DFT results

an isolated pair of neutral Ne and Rb atoms, lowest electronic state found, classical scattering by the repulsive part of the potential, by centre-of-mass energy by scalar-relativistic MP2 (remark: not checked against measurements) -> σ_MT(E = 100 eV) 3.13 Å², σ_MT(E = 300 eV) 1.78 Å², σ_MT(E = 1000 eV) 0.871 Å², σ_MT(E = 3000 eV) 0.390 Å²
isolated neutral Br–Pt atom pair, collision treated classically, repulsive wall only, lowest state found, as a function of relative translational energy by scalar-relativistic MP2 (remark: not checked against measurements) -> σ_MT(E = 100 eV) 4.83 Å², σ_MT(E = 300 eV) 3.22 Å², σ_MT(E = 1000 eV) 1.84 Å², σ_MT(E = 3000 eV) 1.02 Å²
isolated neutral P–Cl atom pair, collision treated classically, repulsive wall only, lowest state found, as a function of relative translational energy by scalar-relativistic CCSD(T) (remark: not checked against measurements) -> σ_MT(E = 100 eV) 3.24 Å², σ_MT(E = 300 eV) 1.77 Å², σ_MT(E = 1000 eV) 0.772 Å², σ_MT(E = 3000 eV) 0.326 Å²
isolated neutral Sc–Cu atom pair, collision treated classically, repulsive wall only, lowest state found, as a function of relative translational energy by scalar-relativistic LDA (remark: not checked against measurements) -> σ_MT(E = 100 eV) 3.15 Å², σ_MT(E = 300 eV) 1.90 Å², σ_MT(E = 1000 eV) 1.02 Å², σ_MT(E = 3000 eV) 0.518 Å²
isolated neutral Ti–Lu atom pair, collision treated classically, repulsive wall only, lowest state found, as a function of relative translational energy by scalar-relativistic ωB97M-V (remark: not checked against measurements) -> σ_MT(E = 100 eV) 4.03 Å², σ_MT(E = 300 eV) 2.56 Å², σ_MT(E = 1000 eV) 1.44 Å², σ_MT(E = 3000 eV) 0.769 Å²
an isolated pair of neutral Br and Ir atoms, lowest electronic state found, classical scattering by the repulsive part of the potential, by centre-of-mass energy by scalar-relativistic r²SCAN (remark: not checked against measurements) -> σ_MT(E = 100 eV) 4.81 Å², σ_MT(E = 300 eV) 3.19 Å², σ_MT(E = 1000 eV) 1.82 Å², σ_MT(E = 3000 eV) 1.01 Å²
isolated neutral V–Ga atom pair, collision treated classically, repulsive wall only, lowest state found, as a function of relative translational energy by scalar-relativistic ωB97M-V (remark: not checked against measurements) -> σ_MT(E = 100 eV) 3.60 Å², σ_MT(E = 300 eV) 2.15 Å², σ_MT(E = 1000 eV) 1.09 Å², σ_MT(E = 3000 eV) 0.564 Å²
isolated neutral Xe–W atom pair, collision treated classically, repulsive wall only, lowest state found, as a function of relative translational energy by scalar-relativistic CCSD(T) (remark: not checked against measurements; less sure, as one determinant describes the pair poorly) -> σ_MT(E = 100 eV) 6.00 Å², σ_MT(E = 300 eV) 3.83 Å², σ_MT(E = 1000 eV) 2.16 Å²
isolated neutral Pd–Hf atom pair, collision treated classically, repulsive wall only, lowest state found, as a function of relative translational energy by scalar-relativistic CCSD(T) (remark: not checked against measurements; less sure, as one determinant describes the pair poorly) -> σ_MT(E = 100 eV) 4.81 Å², σ_MT(E = 300 eV) 3.23 Å², σ_MT(E = 1000 eV) 1.93 Å², σ_MT(E = 3000 eV) 1.09 Å²
Al–Al pair (neutral atoms, isolated), collision treated classically, repulsive wall only, lowest state found, as a function of relative translational energy by scalar-relativistic MP2 (remark: not checked against measurements) -> σ_MT(E = 100 eV) 2.58 Å², σ_MT(E = 300 eV) 1.39 Å², σ_MT(E = 1000 eV) 0.608 Å², σ_MT(E = 3000 eV) 0.239 Å²
isolated neutral F–Sc atom pair, collision treated classically, repulsive wall only, lowest state found, as a function of relative translational energy by scalar-relativistic Hartree-Fock (remark: not checked against measurements) -> σ_MT(E = 100 eV) 2.23 Å², σ_MT(E = 300 eV) 1.28 Å², σ_MT(E = 1000 eV) 0.615 Å², σ_MT(E = 3000 eV) 0.250 Å²
isolated neutral Kr–Os atom pair, collision treated classically, repulsive wall only, lowest state found, as a function of relative translational energy by scalar-relativistic MP2 (remark: not checked against measurements; less sure, as one determinant describes the pair poorly) -> σ_MT(E = 100 eV) 4.96 Å², σ_MT(E = 300 eV) 3.23 Å², σ_MT(E = 1000 eV) 1.83 Å², σ_MT(E = 3000 eV) 1.01 Å²
isolated neutral Cs–Tl atom pair, collision treated classically, repulsive wall only, lowest state found, as a function of relative translational energy by scalar-relativistic r²SCAN (remark: not checked against measurements) -> σ_MT(E = 100 eV) 6.34 Å², σ_MT(E = 300 eV) 4.07 Å², σ_MT(E = 1000 eV) 2.36 Å², σ_MT(E = 3000 eV) 1.32 Å²
isolated neutral P–Sb atom pair, collision treated classically, repulsive wall only, lowest state found, as a function of relative translational energy by scalar-relativistic r²SCAN (remark: not checked against measurements) -> σ_MT(E = 100 eV) 4.17 Å², σ_MT(E = 300 eV) 2.48 Å², σ_MT(E = 1000 eV) 1.29 Å²
isolated neutral Ne–As atom pair, collision treated classically, repulsive wall only, lowest state found, as a function of relative translational energy by scalar-relativistic LDA (remark: not checked against measurements) -> σ_MT(E = 100 eV) 2.71 Å², σ_MT(E = 300 eV) 1.64 Å², σ_MT(E = 1000 eV) 0.784 Å², σ_MT(E = 3000 eV) 0.355 Å²
isolated neutral Ge–Sn atom pair, collision treated classically, repulsive wall only, lowest state found, as a function of relative translational energy by scalar-relativistic CCSD(T) (remark: not checked against measurements) -> σ_MT(E = 100 eV) 4.49 Å², σ_MT(E = 300 eV) 2.92 Å²
isolated neutral Ti–Se atom pair, collision treated classically, repulsive wall only, lowest state found, as a function of relative translational energy by scalar-relativistic MP2 (remark: not checked against measurements; less sure, as one determinant describes the pair poorly) -> σ_MT(E = 100 eV) 3.89 Å², σ_MT(E = 300 eV) 2.36 Å², σ_MT(E = 1000 eV) 1.17 Å², σ_MT(E = 3000 eV) 0.585 Å²
an isolated pair of neutral O and Hg atoms, lowest electronic state found, classical scattering by the repulsive part of the potential, by centre-of-mass energy by scalar-relativistic PBE0 (remark: not checked against measurements) -> σ_MT(E = 100 eV) 3.11 Å², σ_MT(E = 300 eV) 1.90 Å², σ_MT(E = 1000 eV) 0.990 Å², σ_MT(E = 3000 eV) 0.480 Å²
isolated neutral Cd–Ir atom pair, collision treated classically, repulsive wall only, lowest state found, as a function of relative translational energy by scalar-relativistic ωB97M-V (remark: not checked against measurements) -> σ_MT(E = 100 eV) 5.49 Å², σ_MT(E = 300 eV) 3.58 Å², σ_MT(E = 1000 eV) 2.08 Å², σ_MT(E = 3000 eV) 1.18 Å²
isolated neutral Na–Rh atom pair, collision treated classically, repulsive wall only, lowest state found, as a function of relative translational energy by scalar-relativistic CCSD(T) (remark: not checked against measurements) -> σ_MT(E = 100 eV) 3.34 Å², σ_MT(E = 300 eV) 1.98 Å²
isolated neutral N–Si atom pair, collision treated classically, repulsive wall only, lowest state found, as a function of relative translational energy by scalar-relativistic LDA (remark: not checked against measurements; the basis may hold a barely bound electron too tightly) -> σ_MT(E = 3000 eV) 0.155 Å²
isolated neutral O–Cl atom pair, collision treated classically, repulsive wall only, lowest state found, as a function of relative translational energy by scalar-relativistic CCSD(T) (remark: not checked against measurements) -> σ_MT(E = 100 eV) 2.01 Å², σ_MT(E = 300 eV) 1.20 Å², σ_MT(E = 1000 eV) 0.506 Å², σ_MT(E = 3000 eV) 0.200 Å²
isolated neutral F–Te atom pair, collision treated classically, repulsive wall only, lowest state found, as a function of relative translational energy by scalar-relativistic r²SCAN (remark: not checked against measurements) -> σ_MT(E = 100 eV) 3.24 Å², σ_MT(E = 300 eV) 1.98 Å², σ_MT(E = 1000 eV) 0.967 Å², σ_MT(E = 3000 eV) 0.450 Å²
an isolated pair of neutral Ar and Zr atoms, lowest electronic state found, classical scattering by the repulsive part of the potential, by centre-of-mass energy by scalar-relativistic r²SCAN (remark: not checked against measurements) -> σ_MT(E = 100 eV) 4.26 Å², σ_MT(E = 300 eV) 2.51 Å², σ_MT(E = 1000 eV) 1.24 Å², σ_MT(E = 3000 eV) 0.591 Å²